When V6SiP (#200) is calculated with r2SCAN meta-GGA, the interband ε2 (3 eV) is 22 and the interband ε2 (5 eV) is 8.9. We ran r2SCAN meta-GGA on HfSn (#198) and found that its interband ε2 (0.5 eV) is 76, its interband ε2 (0.75 eV) is 56, its interband ε2 (1 eV) is 34, its interband ε2 (1.25 eV) is 23, its interband ε2 (1.5 eV) is 17 and its interband ε2 (2 eV) is 15. We ran r2SCAN meta-GGA on YGa2Sb (#123) and found that its interband ε2 (0.5 eV) is 112, its interband ε2 (0.75 eV) is 91, its interband ε2 (1 eV) is 60, its interband ε2 (1.25 eV) is 44, its interband ε2 (1.5 eV) is 41 and its interband ε2 (2 eV) is 30. We ran r²SCAN+rVV10 on SnBi (Imm2) and found that its interband ε2 (3 eV) is 5.5 and its interband ε2 (5 eV) is 4.3. We ran r2SCAN meta-GGA on TiNbAuZn (#47) and found that its interband ε2 (3 eV) is 17 and its interband ε2 (5 eV) is 4.7. We ran r2SCAN meta-GGA on ordered Ba0.5Sr0.5Ag2 (#71) and found that its interband ε2 (3 eV) is 5.6 and its interband ε2 (5 eV) is 3.4. We ran r2SCAN meta-GGA on YPd5P2 (#71) and found that its interband ε2 (0.5 eV) is 76, its interband ε2 (0.75 eV) is 41, its interband ε2 (1 eV) is 29, its interband ε2 (1.25 eV) is 26, its interband ε2 (1.5 eV) is 20 and its interband ε2 (2 eV) is 13. When Rh3Ir2Cu (#123) is calculated with r2SCAN meta-GGA, the interband ε2 (0.5 eV) is 184, the interband ε2 (0.75 eV) is 112, the interband ε2 (1 eV) is 78, the interband ε2 (1.25 eV) is 60, the interband ε2 (1.5 eV) is 50 and the interband ε2 (2 eV) is 34.